Simulation summary

We ran DFT-PBEsol on NaAgO in Cmme and found that its electron band mass is 0.85 mₑ.

When cubic V-Cr compound V3Cr in Fm-3m, cubic is calculated with DFT-PBEsol, the volume per atom is 12.4 A^3/atom.

We ran DFT-PBEsol on monoclinic calcium tantalum vanadium oxide CaTaVO6 in Cm, monoclinic (remark: doubtful: the cell and its end members may not have kept one structure) and found that its CaV2O6–CaTa2O6 mixing energy (C2/m endmembers as reference) is 16.77 meV/atom.

We ran MACE-MPA-0 (machine-learned potential) on tetragonal W-Pt-Ni compound WPtNi2 in I-4m2, tetragonal and found that its elastic tensor component C44 is 134.7 GPa, its Poisson's ratio (Hill) is 0.334, its isotropic aggregate VP is 5.142 km s⁻¹, its S-wave velocity of the polycrystalline material is 2.568 km s⁻¹ and its Debye temperature ΘD from the average sound velocity is 362.3 K.

We ran DFT-HSE06 on TiAuAl in Immm (remark: doubtful: it includes the strain energy of another functional's geometry) and found that its enthalpy of formation is -0.48 eV atom⁻¹.

We ran DFT-r2SCAN on orthorhombic Mo-Pt compound MoPt2 in Immm, orthorhombic (-1.5% strain along the [100] axis, no transverse cell relaxation) (remark: without LO-TO splitting) and found that its maximum zone-center phonon frequency (no LO-TO splitting) is 187 cm⁻¹.

When monoclinic sodium thallium iron telluride NaTlFe2Te4 in C2, monoclinic is calculated with DFT-PBEsol, the enthalpy of formation is -0.17 eV atom⁻¹.

We ran r2SCAN+SOC on monoclinic Hf-In-Ga compound Hf4InGa in C2/m, monoclinic and found that its volume per atom is 20.7 A^3/atom.

When rhombohedral indium cobalt nickel antimonide In2CoNiSb2 in R3m, rhombohedral (-0.5% biaxial strain parallel to (10-10)) is calculated with N12, the computed band gap is 0.00 eV.

We ran SevenNet-l3i5 (machine-learned potential) on cubic Mg-Hf-Cu-Zn compound MgHfCuZn in F-43m, cubic and found that its enthalpy of formation is -0.14 eV atom⁻¹.

When InGa4P3As2 in R3m (+1.5% uniaxial strain along [11-20]) is calculated with DFT-HSE06, the volume per atom is 22.6 A^3/atom.

We ran DFT-r2SCAN on tetragonal Fe-Co compound FeCo4 in I4/m, tetragonal and found that its frequency of the lowest Γ-point optical mode (negative values denote imaginary frequencies) is 180.3 cm⁻¹.